- monoclinic Rb$_{12}$GaGe$_4$VS$_{18}$ in Cm: r2SCAN+rVV10 calculated density 3.11 g/cm³, energy above the convex hull of competing phases 19 meV/atom, E$_{coh}$ 3.67 eV atom⁻¹
- rhombohedral Ba$_6$Tc$_5$O$_{18}$ in R$\bar{3}$m: DFT-PBEsol calculated density 7.02 g/cm³, energy above the convex hull of competing phases -1 meV/atom, total DOS at the Fermi energy 0.37 per eV per atom
- trigonal Y$_4$CoSi$_2$ in P$\bar{3}$: DFT-r2SCAN calculated density 4.80 g/cm³, energy above the convex hull of competing phases 32 meV/atom, E$_{coh}$ 4.96 eV atom⁻¹, total DOS at the Fermi energy 0.64 per eV per atom
- Sc2AlN3 in R3m: DFT-r2SCAN calculated density 3.86 g/cm³, energy above the convex hull of competing phases 182 meV/atom, E$_{coh}$ 6.15 eV atom⁻¹
- FeTa3N6 in Ia-3: DFT-r2SCAN calculated density 9.97 g/cm³, energy above the convex hull of competing phases 89 meV/atom, E$_{coh}$ 6.69 eV atom⁻¹
- tetragonal MnCoNi$_2$Be$_2$ in P4mm: DFT-r2SCAN calculated density 7.11 g/cm³, energy above the convex hull of competing phases 68 meV/atom, E$_{coh}$ 4.45 eV atom⁻¹, total DOS at the Fermi energy 0.31 per eV per atom
- Nb4Si in P4/nbm: DFT-r2SCAN calculated density 7.74 g/cm³, energy above the convex hull of competing phases 55 meV/atom, E$_{coh}$ 6.42 eV atom⁻¹, total DOS at the Fermi energy 0.74 per eV per atom [experimental value: Nb4Si (phase not stated): density 8.01 g/cm³ (pycnometric)]
- monoclinic FeGa$_2$Sn in C2/m: DFT-r2SCAN calculated density 6.30 g/cm³, energy above the convex hull of competing phases 85 meV/atom, E$_{coh}$ 3.40 eV atom⁻¹, total DOS at the Fermi energy 0.25 per eV per atom
- triclinic Si$_2$Se$_3$ in P$\bar{1}$: r2SCAN+rVV10 calculated density 3.65 g/cm³, energy above the convex hull of competing phases 0 meV/atom, E$_{coh}$ 4.00 eV atom⁻¹
- Cr2SnSe5 in Pnna: r2SCAN+rVV10 calculated density 5.78 g/cm³, E$_{coh}$ 3.73 eV atom⁻¹
- Cu2SnO5 in P2: r2SCAN+rVV10 calculated density 6.41 g/cm³, energy above the convex hull of competing phases 109 meV/atom, E$_{coh}$ 4.29 eV atom⁻¹, total DOS at the Fermi energy 0.13 per eV per atom
- monoclinic ZrAg$_3$Si in C2/m: DFT-r2SCAN calculated density 8.39 g/cm³, energy above the convex hull of competing phases 135 meV/atom, E$_{coh}$ 4.05 eV atom⁻¹, total DOS at the Fermi energy 0.42 per eV per atom